Simulation summary

cubic Dy₃ZnC (Pm3̄m)
functional: r²SCAN+rVV10
Dy d partial density of states at the Fermi level: 0.62 per eV per Dy atom